Calculated properties

Within LDA, Ag2HfBr5I (space group I4mm) (remark: doubtful: it includes the strain energy of another functional's geometry) is found to have a formation energy from the elements of -0.9 eV per atom. C6H2B2Cl2O4 (space group P-1) (pressure: 2 GPa) was studied in rVV10, where its effective mass of electrons equals 1.48 m₀. NaLiZnO2 (space group P3m1) (-3.6% uniaxial strain along [0001], other dimensions held) was studied in HSE06, where its effective mass of electrons equals 0.33 m₀. α-TiAu ([001] axis strained uniaxially by +1.6%) was studied in HSE06, where its calculated band gap equals 0.0 eV.